an O vacancy holding one H in amorphous In-Sb oxide (In:Sb = 5:1), Fermi level at the conduction band minimum, against ½O2 and ½H2; HSE06 (remark: a learned potential made the glass; not checked against measurements); site-to-site standard deviation of the formation energy in charge state +1 0.34 eV